When an O atom (bonded to 1 In, 2 Ga and 1 Zn; 3.58 Å from the defect) at an O vacancy holding one H (charge +1; as H on metal; the missing O was bonded to 3 Ga and 1 Zn; nearest metals Ga at 1.8 Å, Ga at 2.2 Å, Ga at 2.3 Å, Zn at 2.3 Å and Ga at 2.9 Å) in amorphous InGaZnO_x (In/Ga/Zn molar ratio 1/3/2) is calculated with DFT-r2SCAN (remark: such values missed their lab check; a learned potential made the glass), the C_Q (e²qQ/h) of ¹⁷O is 2.97 MHz and the EFG asymmetry parameter η is 0.70.
We ran r2SCAN+rVV10 on SiH2I2 on the fully Si–H terminated Si(111) surface (adsorbed without dissociation, 0.87/nm²) (remark: not checked against measurements) and found that its adsorbate binding energy E_b (more negative = stronger binding) is -0.30 eV.
We ran transition-state theory on ωB97M(2)//PBE0-D3(BJ) on the gas-phase reaction SeH(NEtMe) → SeH(NHMe) + C2H4 (remark: not checked against measurements) and found that its base-10 logarithm of the high-pressure limiting rate constant (in s⁻¹) at 200 °C is -17.6, its base-10 logarithm of the high-pressure limiting rate constant (in s⁻¹) at 300 °C is -12.1 and its base-10 logarithm of the high-pressure limiting rate constant (in s⁻¹) at 400 °C is -8.3.
We ran DFT-r2SCAN on a Ga atom (bonded to 4 O; 3.73 Å from the defect) at an O vacancy holding one H (charge +1; as H on metal; the missing O was bonded to 3 Ga; nearest metals Ga at 1.8 Å, Ga at 1.8 Å, Ga at 2.2 Å, Ga at 3.5 Å and Ga at 3.9 Å) in non-crystalline In-Ga oxide of metal composition In:Ga = 1:5 (remark: not checked against measurements; a learned potential made the glass; without the cell's charged background, about 0.2 eV higher per unit of positive charge; with the core hole its sign may differ) and found that its initial-state Ga 1s core-level binding energy shift relative to the Ga average in the defect-free film is -0.19 eV and its initial-state chemical shift of the Ga 1s XPS binding energy from the same atom's defect-free value is 0.13 eV.
When gas-phase ligand exchange between MoCl5 and BH3 to form MoHCl4 and BH2Cl is calculated with ωB97M-V//ωB97X-D3(BJ) (remark: not checked against measurements), the transition-state enthalpy at 298 K (relative to the separated reactants, doublet path, step 2 of 2) is -54.3 kJ/mol.
When dissociative ionization of gaseous CF3NF2 into NF2CF2 + F⁺ + 2 e⁻ by electron impact (parent molecule: pentafluoromethylamine) is calculated with r2SCAN-D4//ωB97X-D3(BJ), the thermochemical threshold E_th(0 K) is 22.75 eV.
When the gas-phase reaction SiEt(OMe)3 → SiH(OMe)3 + C2H4 is calculated with ωB97M(2)//PBE0-D3(BJ) (remark: not checked against measurements), the single-step barrier height in enthalpy at 298 K is 350.8 kJ/mol.
We ran r2SCAN+rVV10 on monoclinic (P21/c) ZrO2 with uncompensated vacancies on 3.12% of the O sites (clamped to the polar phase's (111) plane at +2% biaxial strain, in its own lowest orientation, Zr32O62 cell) and found that its mean Born dynamical charge of Zr is 5.23 e and its mean Born dynamical charge of O is -2.70 e.
We ran scalar-relativistic r2SCAN on an isolated system of one neutral molybdenum atom and one neutral platinum atom (b = 0 trajectory on the lowest electronic state found, as a function of relative translational energy) (remark: not checked against measurements; lacks spin-orbit coupling, which matters here) and found that its classical turning point at 1 eV is 1.808 Å, its classical turning point at 3 eV is 1.742 Å, its classical turning point at 10 eV is 1.606 Å, its classical turning point at 30 eV is 1.419 Å and its classical turning point at 100 eV is 1.182 Å.
When the aqueous half-reaction [MoCl3(OH)2(H2O)]⁻ + H⁺ + e⁻ ⇌ [MoCl3(OH)(H2O)2]⁻ is calculated with r2SCAN-D4/SMD//B3LYP-D4 with 12 explicit outer waters (remark: the method's mean absolute error on like measurements is 0.30 V), the standard-state reduction potential referenced to SHE is 0.02 V.
When the reaction Co(iPr-amd)* → Co* + iPr-amd* on Co(0001) (iPr-amd: N,N'-diisopropylacetamidinate) is calculated with harmonic transition-state theory on RPBE//rev-vdW-DF2, the log10(k_1/s⁻¹), forward step, T = 200 °C is 3.7, the log10(k_1/s⁻¹), forward step, T = 300 °C is 5.3, the log10(k_1/s⁻¹), forward step, T = 400 °C is 6.4 and the log10 of the reverse rate constant in s⁻¹ at 300 °C, per site at unit coverages is 6.5.
We ran PBEsol with spin-orbit coupling on SnS-type monolayer SnS (structural relaxation initialized in a polar state) (remark: not checked against measurements) and found that its valence band maximum relative to the vacuum above (at 0.80 of the way from Γ to X) is -4.455 eV and its conduction band minimum at 0.80 of the way along Γ–Y relative to the top vacuum level is -3.277 eV.